First-principles data

a-InGaZnO4 cooled at a rate of 270 × 10¹² K/s, O atom (of a hydroxyl; neighbours Ga at 2.05 Å (which has 5 O), Ga at 2.10 Å (5 O), Zn at 2.18 Å (4 O); H at 0.966 Å; 0.97 Å from the defect) at interstitial H (charge -1; as a hydroxyl; nearest metals Ga at 2.5 Å, Ga at 2.6 Å, Zn at 2.6 Å, Ga at 2.8 Å and Zn at 2.9 Å) by r2SCAN ΔSCF (remark: a learned potential made the glass; it may ionize in a larger cell; metals trap two of the electrons, and in HSE06 such forms are almost never as stable as charge +1; without the cell's charged background, about 0.2 eV higher per unit of positive charge) => core-level O 1s binding-energy shift (relative to its element's mean in the defect-free film) 1.86 eV
HfO2/SiO2 on a (001)-oriented silicon substrate, O atom (bonded to 2 Si at 1.65 to 1.66 Å with an angle of 141°; 2.1 Å from the defect's centre; 0.1 Å into the Si from the Si/SiO2 interface at the channel's upper face) at a Si dangling bond (backed by two Si and one O) with added F (charge 0; 0.2 Å into the Si from the Si/SiO2 interface at the channel's upper face) in a stack by HSE06 ΔSCF (remark: atoms' shifts narrowly missed their lab check; one small model of the interface) => core-level O 1s binding-energy shift (relative to the same atom without the defect) 0.18 eV
amorphous In-Ga-O with In:Ga = 1:1, O atom (of those within 4 Å) whose 1s level changes most at an O vacancy (charge +2) by LAK ΔSCF on r2SCAN geometries (remark: not checked against measurements; a learned potential made the glass; without the cell's charged background, about 0.2 eV higher per unit of positive charge; some sites include a lasting rearrangement of the glass) => core-level O 1s binding-energy shift (relative to its element's mean in the defect-free film, mean over 16 sites) 0.31 eV, core-level O 1s binding-energy shift (relative to its element's mean in the defect-free film, lowest of 16 sites) -0.83 eV, core-level O 1s binding-energy shift (relative to its element's mean in the defect-free film, highest of 16 sites) 1.09 eV, core-level O 1s binding-energy shift (relative to its element's mean in the defect-free film, mean over the 4 sites where it's bonded to 2 In and 1 Ga) 0.28 eV, core-level O 1s binding-energy shift (relative to its element's mean in the defect-free film, mean over the 6 sites where it's bonded to 1 In and 2 Ga) 0.19 eV
SiO2/Si(110), O atom (bonded to 2 Si at 1.63 to 1.64 Å with an angle of 141°; 1.6 Å from the defect's centre; 0.5 Å into the Si from the interface) at a Si vacancy (charge +1; spin moment 1 μB; 1.0 Å into the Si from the interface) in a stack by HSE06 ΔSCF (remark: atoms' shifts narrowly missed their lab check; one small model of the interface; the mean of any spin-split line; atoms move off their sites; includes this model's interface dipole) => core-level O 1s binding-energy shift (relative to the mean line inside the amorphous SiO2 without the defect) -0.15 eV
uncovered, distorted (100) face of TaN in its cubic phase, O atom (bonded to 2 Ta of the surface; one of 2 alike) of reacted O3 (split into 3 × O (on Ta)), θ = 0.65 nm⁻² by r2SCAN ΔSCF on r2SCAN+rVV10 geometries (remark: not checked against measurements; the thin slab distorts; the surface is metastable, as it has a lower form; the slab is probably too thin, so it may be 0.4 eV off; other products may be lower) => core-level O 1s binding-energy shift (relative to O bonded to O in gaseous O3, after adding the adsorbate-free surface's work function) -8.34 eV, initial-state part of the O 1s shift (relative to O bonded to O in gaseous O3, after adding the adsorbate-free surface's work function) -4.11 eV, final-state (screening) part of the O 1s shift (relative to O bonded to O in gaseous O3, after adding the adsorbate-free surface's work function) -4.23 eV
amorphous indium gallium zinc oxide with an atomic ratio of In:Ga:Zn = 2:1:1, O atom (of a hydroxyl; neighbours In at 2.13 Å (which has 5 O), In at 2.13 Å (6 O), In at 2.53 Å (3 O); H at 1.005 Å; 1.0 Å from the defect) at interstitial H (charge -1; as a hydroxyl; nearest metals In at 2.6 Å, In at 2.6 Å, Ga at 2.6 Å, In at 3.0 Å and In at 3.1 Å) by r2SCAN ΔSCF (remark: a learned potential made the glass; it may ionize in a larger cell; metals trap two of the electrons, and in HSE06 such forms are almost never as stable as charge +1; includes a lasting rearrangement of the glass; without the cell's charged background, about 0.2 eV higher per unit of positive charge) => core-level O 1s binding-energy shift (relative to its element's mean in the defect-free film) 1.18 eV
bare, unpassivated (110) RuAl, O atom (bonded to C, and to Al and Ru of the surface) of intact adsorbed HCHO, θ = 1.00 nm⁻² by r2SCAN ΔSCF on r2SCAN+rVV10 geometries (remark: not checked against measurements) => core-level O 1s binding-energy shift (relative to O bonded to C in gaseous HCHO, after adding the adsorbate-free surface's work function) -3.58 eV, initial-state part of the O 1s shift (relative to O bonded to C in gaseous HCHO, after adding the adsorbate-free surface's work function) 0.89 eV, final-state (screening) part of the O 1s shift (relative to O bonded to C in gaseous HCHO, after adding the adsorbate-free surface's work function) -4.47 eV
a-SiO2 functionalized with OH at 4.1 groups/nm², O atom (in a molecule with no bond to the surface; bonded to C and Si) of intact adsorbed Si(nPr)(OMe)3, θ = 0.69 nm⁻² by PBEsol ΔSCF on r2SCAN+rVV10 geometries (remark: not checked against measurements; one small patch, and a learned potential made the glass; the surface is metastable, as it has a lower form) => core-level O 1s binding-energy shift (relative to O bonded to C and Si in gaseous Si(nPr)(OMe)3) 0.08 eV
MgO, substitutional F on the O site complexed with a H interstitial (F_O–H_i), charge 0, atom: O with 6 Mg at 2.03 to 2.16 Å, 2.3 Å from the defect by HSE06 ΔSCF on r2SCAN geometries (remark: such values missed their lab check) => core-level O 1s binding-energy shift (relative to the perfect crystal) -0.32 eV
amorphous indium gallium zinc oxide with an atomic ratio of In:Ga:Zn = 1:3:6, O atom (neighbours Ga at 1.88 Å (which has 4 O), Zn at 2.03 Å (4 O), Zn at 2.04 Å (4 O), Zn at 2.08 Å (3 O); 2.91 Å from the defect) at interstitial H (charge -1; as H on metal; nearest metals Zn at 1.7 Å, Zn at 1.7 Å, Zn at 2.9 Å, Ga at 3.0 Å and Zn at 3.3 Å) by HSE06 ΔSCF on r2SCAN geometries (remark: not checked against measurements; a learned potential made the glass; usually not the lowest form at this charge; includes a lasting rearrangement of the glass; without the cell's charged background, about 0.2 eV higher per unit of positive charge) => core-level O 1s binding-energy shift (relative to its element's mean in the defect-free film) 0.78 eV
bare Rh(111), O atom (in C10H10Co2O4; bonded to C, and to Rh of the surface) of reacted dicobalt hexacarbonyl tert-butylacetylene (split into C10H10Co2O4 (on Rh) and 2 × CO (on Rh)), coverage 1.01 per nm² by r2SCAN ΔSCF on r2SCAN+rVV10 geometries (remark: not checked against measurements; other products may be lower) => core-level O 1s binding-energy shift (relative to O bonded to C in gaseous CCTBA, after adding the adsorbate-free surface's work function) -3.62 eV, initial-state part of the O 1s shift (relative to O bonded to C in gaseous CCTBA, after adding the adsorbate-free surface's work function) -0.59 eV, final-state (screening) part of the O 1s shift (relative to O bonded to C in gaseous CCTBA, after adding the adsorbate-free surface's work function) -3.03 eV
amorphous Ga-Zn-O with Ga:Zn = 1:5, O atom (of a hydroxyl; neighbours Zn at 1.92 Å (which has 4 O), Zn at 2.07 Å (4 O), Zn at 2.09 Å (4 O); H at 0.997 Å; 1.0 Å from the defect) at interstitial H (charge +1; as a hydroxyl; nearest metals Zn at 2.3 Å, Zn at 2.4 Å, Zn at 2.5 Å, Zn at 2.7 Å and Zn at 3.0 Å) by r2SCAN ΔSCF (remark: a learned potential made the glass; without the cell's charged background, about 0.2 eV higher per unit of positive charge) => core-level O 1s binding-energy shift (relative to its element's mean in the defect-free film) 1.66 eV
HfO2/Si(001), O atom (bonded to 3 Hf at 1.99 to 2.23 Å; 6.1 Å into the amorphous HfO2 from the interface) in a stack by HSE06 ΔSCF (remark: atoms' shifts narrowly missed their lab check; one small model of the interface) => core-level O 1s binding-energy shift (relative to the mean line inside the amorphous HfO2) 0.23 eV
In2O3 (amorphous), O atom (of a hydroxyl; neighbours In at 2.19 Å (which has 5 O), In at 2.25 Å (5 O), In at 2.54 Å (6 O); H at 0.978 Å; 0.98 Å from the defect) at interstitial H (charge +1; as a hydroxyl; nearest metals In at 2.6 Å, In at 2.6 Å, In at 2.6 Å, In at 3.1 Å and In at 3.5 Å) by r2SCAN ΔSCF (remark: a learned potential made the glass; without the cell's charged background, about 0.2 eV higher per unit of positive charge) => core-level O 1s binding-energy shift (relative to its element's mean in the defect-free film) 1.77 eV
amorphous In-Ga-O with In:Ga = 1:5, O atom (of a hydroxyl; neighbours Ga at 1.89 Å (which has 4 O), Ga at 2.00 Å (5 O); H at 0.967 Å; 0.97 Å from the defect) at interstitial H (charge +1; as a hydroxyl; nearest metals Ga at 2.5 Å, Ga at 2.5 Å, Ga at 2.7 Å, Ga at 2.8 Å and Ga at 3.1 Å) by r2SCAN ΔSCF (remark: a learned potential made the glass; without the cell's charged background, about 0.2 eV higher per unit of positive charge) => core-level O 1s binding-energy shift (relative to its element's mean in the defect-free film) 1.70 eV
amorphous indium gallium zinc oxide with an atomic ratio of In:Ga:Zn = 3:1:2, O atom (neighbours In at 2.09 Å (which has 6 O), Zn at 2.15 Å (5 O), In at 2.21 Å (6 O), In at 2.29 Å (6 O)), melt-quench model no. 7, without defects by HSE06 ΔSCF on r2SCAN geometries (remark: not checked against measurements; a learned potential made the glass) => core-level O 1s binding-energy shift (relative to its element's mean in the defect-free film) -0.48 eV